Relaxed structures from a DFT study of P on As's site at the Ga core of the perfect 60° dislocation in GaAs (F-43m)

They can include metastable forms and reference structures, such as a clean host or a free molecule. Learned potentials proposed many of the starting structures, and made any amorphous part.

The defect in the dipole's cell (As287Ga288P, charge +2), relaxed in r2SCAN:
576
Lattice="18.9511 -19.7375 -0.8986 22.6495 19.7375 0.508 0 0 16.0337" pbc="T T T"
As 24.827 -0.434 -0.228
As 23.016 -3.708 0.007
Ga 18.336 -2.877 -0.011
Ga 25.325 -2.872 0.012
Ga 23.185 -6.173 0.137
As 16.094 -3.751 0.078
As 20.64 -16.861 0.21
Ga 23.021 -16.026 0.206
As 23.189 -13.559 0.236
As 25.608 -10.274 0.229
Ga 20.93 -9.454 0.22
As 20.876 -6.991 0.158
As 27.96 -6.92 0.204
Ga 16.27 -6.193 0.218
As 30.339 -3.435 0.189
Ga 16.104 -16.038 0.259
As 16.273 -13.585 0.328
Ga 25.554 -12.765 0.25
Ga 18.578 -12.744 0.264
As 18.624 -10.286 0.266
Ga 27.956 -9.44 0.269
Ga 30.303 -5.993 0.271
Ga 14.071 -9.484 0.384
As 14.013 -7.06 0.386
Ga 11.644 -3.012 0.408
As 11.136 -0.64 0.381
As 11.786 -10.292 0.514
Ga 32.876 -2.727 0.487
Ga 9.477 -6.368 0.62
As 7.164 -7.052 0.727
As 9.471 -3.986 0.749
As 40.426 -0.437 0.665
As 33.503 -0.301 0.734
Ga 35.913 0.442 0.697
As 36.438 2.868 0.83
Ga 5.173 -2.856 0.879
Ga 32.168 3.941 0.949
Ga 1.195 0.44 1.047
Ga 34.444 7.041 0.959
As 5.708 -0.44 1.074
Ga 8.131 0.335 1.068
As 8.819 2.746 1.138
As 29.922 3.099 1.134
As 32.137 6.334 1.054
As 11.314 6.003 1.25
Ga 27.565 7.073 1.242
Ga 29.817 10.278 1.165
Ga 11.355 3.454 1.265
Ga 13.651 6.923 1.327
As 13.658 9.444 1.275
As 27.524 9.494 1.26
Ga 16.002 10.271 1.349
Ga 25.333 13.588 1.34
Ga 25.452 3.74 1.418
As 18.405 6.151 1.409
As 25.315 6.185 1.356
Ga 20.711 6.98 1.405
As 20.669 9.442 1.377
Ga 22.974 10.279 1.351
As 23.029 12.737 1.381
As 16.064 12.76 1.354
Ga 18.424 13.555 1.396
As 25.507 16.041 1.423
As 14.444 -0.538 1.543
As 16.253 2.835 1.464
As 23.214 2.857 1.51
Ga 18.557 3.685 1.494
As 18.623 16.021 1.46
Ga 20.996 16.862 1.466
As 21.365 -0.44 1.75
Ga 16.677 0.388 1.667
Ga 23.626 0.418 1.734
As 28.275 -0.361 1.777
As 19.517 -3.714 2.017
Ga 21.798 -2.881 1.981
As 26.606 -3.659 2.061
Ga 14.93 -2.922 2.063
Ga 28.952 -2.774 2.121
Ga 30.274 0.894 2.07
Ga 19.525 -16.025 2.218
Ga 22.039 -12.735 2.239
As 22.094 -10.269 2.227
Ga 24.426 -9.454 2.222
As 17.422 -7.012 2.224
As 24.391 -6.977 2.158
Ga 19.703 -6.171 2.154
Ga 26.719 -6.139 2.184
As 17.186 -16.884 2.254
As 19.708 -13.566 2.263
Ga 15.18 -12.731 2.345
As 29.119 -10.318 2.292
Ga 17.486 -9.46 2.274
As 31.478 -6.887 2.307
As 15.202 -10.296 2.375
Ga 12.873 -6.265 2.407
As 12.745 -3.852 2.393
Ga 10.642 -9.523 2.539
Ga 33.853 -6.118 2.451
As 34.013 -3.629 2.501
As 10.615 -7.125 2.598
Ga 36.45 -2.864 2.568
As 36.971 -0.433 2.689
Ga 39.349 0.418 2.677
Ga 6.076 -6.209 2.754
Ga 8.462 -3.09 2.793
Ga 32.577 0.729 2.791
As 6.162 -3.778 2.86
Ga 35.46 3.786 2.862
As 35.54 6.209 2.945
As 2.27 -0.415 3.047
As 33.169 3.086 2.962
As 9.046 -0.724 3.096
Ga 4.647 0.437 3.076
As 5.201 2.864 3.107
Ga 7.65 3.623 3.136
Ga 31.004 7.101 3.082
As 30.969 9.504 3.143
Ga 28.779 3.898 3.158
As 7.759 6.113 3.161
As 28.722 6.305 3.227
Ga 10.139 6.891 3.233
As 12.667 2.708 3.309
As 24.113 9.454 3.349
Ga 12.488 10.319 3.258
Ga 26.395 10.303 3.279
As 26.428 12.74 3.329
Ga 13.146 0.241 3.426
As 26.61 2.911 3.424
Ga 14.988 3.638 3.424
As 14.878 6.123 3.355
As 21.883 6.157 3.415
Ga 17.206 6.965 3.399
Ga 24.163 7.004 3.363
As 17.18 9.443 3.362
Ga 19.508 10.262 3.381
As 19.573 12.729 3.399
Ga 21.901 13.563 3.393
Ga 24.434 16.889 3.44
As 19.767 2.856 3.525
Ga 22.044 3.7 3.498
As 22.1 16.023 3.462
As 17.899 -0.443 3.719
Ga 20.163 0.41 3.714
Ga 27.048 0.493 3.728
As 24.825 -0.434 3.781
As 23.016 -3.708 4.016
Ga 18.337 -2.877 3.998
Ga 25.326 -2.872 4.021
Ga 23.185 -6.173 4.146
As 16.095 -3.75 4.087
As 20.637 -16.86 4.217
Ga 23.019 -16.025 4.213
As 23.188 -13.559 4.244
As 25.608 -10.275 4.237
Ga 20.931 -9.453 4.228
As 20.876 -6.991 4.167
As 27.96 -6.922 4.213
Ga 16.271 -6.192 4.227
As 30.338 -3.438 4.198
Ga 16.117 -16.038 4.274
As 16.276 -13.583 4.337
Ga 25.554 -12.765 4.259
Ga 18.58 -12.742 4.273
As 18.626 -10.285 4.275
Ga 27.955 -9.441 4.277
Ga 30.302 -5.994 4.28
Ga 14.072 -9.482 4.393
As 14.013 -7.058 4.395
Ga 11.644 -3.013 4.416
As 11.136 -0.64 4.39
As 11.788 -10.291 4.522
Ga 32.876 -2.74 4.503
Ga 9.477 -6.369 4.628
As 7.165 -7.056 4.733
As 40.425 -0.436 4.673
Ga 35.912 0.441 4.704
As 9.471 -3.987 4.758
As 33.504 -0.32 4.751
As 36.456 2.865 4.849
Ga 5.173 -2.856 4.888
Ga 32.141 3.967 5.007
Ga 34.447 7.041 4.969
As 5.708 -0.44 5.082
Ga 8.131 0.335 5.077
Ga 1.194 0.44 5.056
As 8.819 2.746 5.147
As 32.134 6.354 5.071
As 29.907 3.105 5.153
Ga 27.568 7.07 5.249
Ga 29.82 10.273 5.17
Ga 11.355 3.454 5.274
As 11.314 6.003 5.258
Ga 13.651 6.923 5.335
As 13.657 9.444 5.283
As 27.526 9.491 5.266
Ga 25.333 13.588 5.349
Ga 25.457 3.739 5.423
As 18.405 6.152 5.418
As 25.317 6.184 5.363
Ga 20.712 6.98 5.414
As 20.67 9.442 5.386
Ga 16.001 10.272 5.356
Ga 22.974 10.279 5.36
As 23.029 12.737 5.389
As 16.063 12.762 5.361
Ga 18.423 13.556 5.404
As 25.507 16.041 5.431
As 16.253 2.835 5.472
As 23.218 2.858 5.516
Ga 18.557 3.686 5.503
As 18.622 16.021 5.467
Ga 20.995 16.863 5.474
As 14.445 -0.537 5.552
Ga 16.677 0.389 5.676
Ga 23.626 0.418 5.743
As 21.365 -0.439 5.759
As 28.276 -0.361 5.784
As 19.517 -3.714 6.025
Ga 21.798 -2.881 5.99
As 26.605 -3.659 6.07
Ga 14.93 -2.921 6.072
Ga 28.952 -2.775 6.13
Ga 30.273 0.897 6.075
Ga 19.531 -16.024 6.229
Ga 22.04 -12.735 6.248
As 22.095 -10.268 6.236
Ga 24.426 -9.454 6.231
As 17.422 -7.011 6.232
As 24.391 -6.977 6.166
Ga 19.703 -6.17 6.162
Ga 26.719 -6.139 6.192
As 17.195 -16.885 6.269
As 19.709 -13.565 6.272
As 29.119 -10.319 6.301
Ga 17.487 -9.46 6.283
As 31.477 -6.889 6.315
Ga 15.182 -12.731 6.353
As 15.202 -10.295 6.383
Ga 12.874 -6.264 6.415
As 12.745 -3.851 6.402
Ga 10.643 -9.523 6.548
Ga 33.854 -6.124 6.462
As 34.015 -3.638 6.515
As 10.616 -7.124 6.607
Ga 36.45 -2.865 6.578
As 36.969 -0.433 6.698
Ga 39.348 0.417 6.686
Ga 6.078 -6.213 6.761
Ga 8.463 -3.091 6.802
Ga 32.573 0.728 6.798
As 6.162 -3.781 6.868
Ga 35.46 3.788 6.87
As 33.17 3.085 6.99
As 35.541 6.21 6.955
As 9.046 -0.724 7.104
As 2.269 -0.414 7.056
Ga 4.646 0.437 7.084
As 5.198 2.864 7.116
Ga 7.649 3.623 7.145
Ga 31 7.112 7.098
Ga 28.769 3.9 7.176
As 7.758 6.113 7.169
As 28.721 6.307 7.238
Ga 10.138 6.89 7.241
As 30.968 9.513 7.156
As 12.667 2.708 7.317
Ga 12.488 10.318 7.266
Ga 26.397 10.302 7.286
As 26.428 12.739 7.337
Ga 13.146 0.241 7.434
As 26.604 2.91 7.436
Ga 14.988 3.638 7.433
As 14.878 6.123 7.363
As 21.884 6.157 7.423
Ga 17.205 6.967 7.407
Ga 24.165 7.003 7.372
As 17.179 9.445 7.37
As 24.115 9.453 7.357
Ga 19.508 10.262 7.389
As 19.572 12.729 7.407
Ga 21.9 13.564 7.402
Ga 24.433 16.89 7.449
As 19.77 2.857 7.533
Ga 22.048 3.7 7.506
As 22.099 16.024 7.47
As 17.899 -0.442 7.727
Ga 20.164 0.41 7.723
Ga 27.049 0.493 7.737
As 24.826 -0.434 7.79
As 23.016 -3.708 8.024
Ga 18.337 -2.877 8.006
Ga 25.326 -2.872 8.03
As 16.095 -3.75 8.095
As 20.637 -16.86 8.23
Ga 23.019 -16.026 8.224
As 25.608 -10.275 8.246
Ga 20.931 -9.453 8.237
As 20.876 -6.991 8.175
As 27.96 -6.922 8.221
Ga 16.271 -6.192 8.235
Ga 23.185 -6.173 8.154
As 30.338 -3.438 8.206
Ga 16.116 -16.038 8.284
As 16.276 -13.583 8.346
As 23.188 -13.559 8.253
Ga 25.554 -12.765 8.267
Ga 18.58 -12.742 8.282
As 18.626 -10.285 8.283
Ga 27.955 -9.441 8.286
Ga 30.302 -5.994 8.288
Ga 14.072 -9.481 8.401
As 14.013 -7.058 8.404
Ga 11.644 -3.013 8.425
As 11.136 -0.64 8.399
As 11.788 -10.29 8.531
Ga 32.876 -2.74 8.513
Ga 9.477 -6.368 8.637
As 7.165 -7.055 8.744
As 40.424 -0.436 8.683
Ga 35.91 0.441 8.712
As 9.471 -3.987 8.766
As 33.501 -0.318 8.76
Ga 5.173 -2.856 8.894
As 36.455 2.865 8.858
Ga 32.141 3.968 9.032
Ga 34.447 7.042 8.979
As 5.708 -0.44 9.09
Ga 8.131 0.336 9.085
Ga 1.194 0.44 9.065
As 32.134 6.355 9.081
As 8.819 2.746 9.155
As 29.906 3.106 9.165
Ga 29.819 10.274 9.184
Ga 11.355 3.454 9.282
As 11.314 6.003 9.267
Ga 13.65 6.923 9.344
Ga 27.566 7.073 9.259
As 13.657 9.444 9.292
As 27.525 9.493 9.276
Ga 25.457 3.739 9.437
As 18.405 6.152 9.425
As 25.317 6.184 9.373
Ga 20.712 6.98 9.422
As 20.67 9.442 9.393
Ga 16.001 10.272 9.366
Ga 22.974 10.279 9.367
As 23.029 12.737 9.397
As 16.063 12.761 9.373
Ga 18.423 13.556 9.413
Ga 25.333 13.587 9.356
As 25.507 16.04 9.439
As 16.253 2.835 9.48
As 23.218 2.858 9.527
Ga 18.557 3.686 9.511
As 18.622 16.021 9.477
Ga 20.995 16.863 9.483
As 14.445 -0.538 9.56
Ga 16.677 0.389 9.684
As 21.367 -0.439 9.768
As 28.278 -0.361 9.793
Ga 23.629 0.418 9.753
As 19.517 -3.714 10.034
Ga 21.799 -2.881 9.998
As 26.606 -3.658 10.078
Ga 14.93 -2.921 10.08
Ga 28.953 -2.774 10.139
Ga 30.274 0.898 10.088
Ga 19.525 -16.025 10.241
As 22.094 -10.269 10.245
Ga 24.426 -9.454 10.24
As 17.422 -7.012 10.241
As 24.391 -6.977 10.175
Ga 19.703 -6.17 10.171
Ga 26.719 -6.139 10.201
As 17.186 -16.884 10.283
As 19.708 -13.566 10.281
Ga 22.039 -12.735 10.257
As 29.119 -10.318 10.31
Ga 17.487 -9.46 10.291
As 31.477 -6.888 10.324
Ga 15.181 -12.731 10.362
As 15.202 -10.296 10.392
Ga 12.873 -6.264 10.424
As 12.745 -3.852 10.411
Ga 33.853 -6.12 10.473
As 34.013 -3.631 10.528
Ga 10.642 -9.523 10.557
As 10.615 -7.124 10.616
Ga 36.449 -2.864 10.587
As 36.967 -0.432 10.707
Ga 39.346 0.418 10.695
Ga 6.076 -6.209 10.77
Ga 8.462 -3.09 10.81
Ga 32.575 0.731 10.809
As 6.162 -3.778 10.876
Ga 35.458 3.786 10.88
As 33.168 3.087 11.015
As 35.54 6.209 10.965
As 9.045 -0.724 11.112
As 2.27 -0.415 11.064
Ga 4.647 0.437 11.092
As 5.201 2.864 11.124
Ga 31.003 7.104 11.113
Ga 7.65 3.623 11.153
Ga 28.775 3.905 11.188
As 7.759 6.113 11.178
As 28.72 6.311 11.247
Ga 10.139 6.891 11.25
As 30.969 9.507 11.168
As 12.667 2.708 11.325
Ga 12.488 10.318 11.275
Ga 26.395 10.303 11.295
As 26.428 12.74 11.346
Ga 13.146 0.242 11.443
As 26.61 2.911 11.449
Ga 14.988 3.638 11.441
As 14.878 6.123 11.372
As 21.883 6.157 11.431
Ga 17.206 6.966 11.416
Ga 24.163 7.004 11.38
As 17.18 9.443 11.379
As 24.114 9.454 11.365
Ga 19.508 10.262 11.397
As 19.573 12.729 11.415
Ga 21.901 13.563 11.41
As 19.768 2.856 11.541
Ga 22.045 3.7 11.514
As 22.1 16.023 11.478
Ga 24.434 16.889 11.456
As 17.899 -0.443 11.735
Ga 20.163 0.41 11.731
Ga 27.056 0.494 11.75
As 24.831 -0.432 11.8
As 23.016 -3.707 12.033
Ga 18.337 -2.877 12.015
Ga 25.326 -2.871 12.038
As 16.095 -3.751 12.104
As 20.64 -16.861 12.236
Ga 23.021 -16.026 12.231
Ga 20.93 -9.454 12.246
As 20.876 -6.991 12.184
As 27.96 -6.921 12.23
Ga 16.271 -6.193 12.244
Ga 23.185 -6.172 12.163
As 30.339 -3.436 12.216
Ga 16.103 -16.039 12.3
As 23.189 -13.559 12.261
Ga 25.554 -12.765 12.276
Ga 18.578 -12.744 12.291
As 18.625 -10.286 12.292
As 25.608 -10.274 12.254
Ga 27.955 -9.44 12.295
Ga 30.303 -5.993 12.297
As 16.273 -13.585 12.354
Ga 14.072 -9.482 12.41
As 14.013 -7.059 12.412
Ga 11.644 -3.013 12.433
As 11.136 -0.64 12.406
As 11.787 -10.289 12.539
Ga 32.874 -2.731 12.528
Ga 9.477 -6.368 12.645
As 40.425 -0.437 12.69
Ga 35.907 0.443 12.721
As 7.164 -7.052 12.751
As 9.471 -3.986 12.775
As 33.496 -0.302 12.781
Ga 5.173 -2.856 12.904
As 36.437 2.867 12.877
Ga 34.446 7.043 12.989
As 5.708 -0.44 13.099
Ga 8.131 0.336 13.094
Ga 1.194 0.439 13.073
Ga 32.162 3.953 13.08
As 32.138 6.345 13.097
As 8.819 2.746 13.163
As 29.914 3.115 13.178
Ga 29.817 10.278 13.19
Ga 11.355 3.453 13.291
As 11.314 6.003 13.275
Ga 27.565 7.073 13.269
As 13.658 9.444 13.3
As 27.524 9.494 13.285
Ga 25.453 3.74 13.443
As 18.405 6.151 13.434
As 25.315 6.185 13.381
Ga 13.651 6.923 13.352
Ga 20.712 6.98 13.43
As 20.67 9.442 13.402
Ga 16.002 10.271 13.374
Ga 22.974 10.279 13.376
As 23.029 12.737 13.406
As 16.064 12.76 13.38
Ga 18.424 13.555 13.421
Ga 25.333 13.588 13.365
As 25.507 16.04 13.448
As 16.253 2.835 13.489
As 23.215 2.857 13.534
Ga 18.557 3.685 13.519
As 18.623 16.02 13.484
Ga 20.996 16.862 13.49
As 14.445 -0.537 13.568
Ga 16.677 0.389 13.693
As 21.365 -0.44 13.775
As 28.292 -0.355 13.806
Ga 23.626 0.418 13.76
As 19.516 -3.715 14.042
Ga 21.798 -2.882 14.006
As 26.607 -3.656 14.087
Ga 14.93 -2.921 14.089
Ga 28.954 -2.772 14.148
Ga 30.281 0.917 14.115
Ga 19.53 -16.025 14.246
Ga 24.426 -9.453 14.248
As 17.42 -7.015 14.249
As 24.392 -6.976 14.183
Ga 19.701 -6.173 14.179
Ga 26.72 -6.137 14.209
As 17.193 -16.887 14.285
As 19.709 -13.566 14.289
Ga 22.04 -12.735 14.265
As 22.095 -10.268 14.253
As 29.119 -10.319 14.318
Ga 17.482 -9.465 14.3
As 31.478 -6.888 14.332
Ga 15.173 -12.742 14.37
As 15.197 -10.304 14.4
Ga 12.874 -6.264 14.432
As 12.745 -3.851 14.419
Ga 33.854 -6.123 14.479
As 34.017 -3.636 14.532
Ga 10.642 -9.521 14.565
As 10.616 -7.123 14.624
Ga 36.452 -2.864 14.594
As 36.969 -0.432 14.714
Ga 39.348 0.416 14.702
Ga 6.076 -6.209 14.779
Ga 8.462 -3.09 14.818
Ga 32.592 0.801 14.824
As 6.162 -3.778 14.885
Ga 35.389 3.768 14.89
P 33.162 3.092 14.997
As 35.53 6.194 14.972
As 9.046 -0.724 15.12
As 2.27 -0.415 15.072
Ga 4.647 0.437 15.101
As 5.201 2.864 15.132
Ga 31.001 7.115 15.116
Ga 7.65 3.623 15.162
Ga 28.765 3.903 15.195
As 7.759 6.113 15.186
As 30.967 9.515 15.174
As 12.667 2.708 15.334
As 28.721 6.31 15.256
Ga 10.139 6.891 15.258
Ga 12.488 10.318 15.283
Ga 26.395 10.304 15.304
Ga 14.988 3.638 15.449
As 14.878 6.123 15.38
As 21.883 6.157 15.44
Ga 17.206 6.966 15.424
Ga 24.163 7.004 15.389
As 17.18 9.443 15.387
As 24.113 9.454 15.374
Ga 19.508 10.262 15.405
As 19.573 12.729 15.424
As 26.428 12.74 15.354
Ga 21.901 13.563 15.418
Ga 13.146 0.242 15.451
As 19.767 2.856 15.549
As 26.601 2.91 15.454
Ga 22.044 3.7 15.523
As 22.1 16.023 15.487
Ga 24.434 16.889 15.465
As 17.898 -0.443 15.744
Ga 20.163 0.409 15.739
Ga 27.051 0.494 15.754
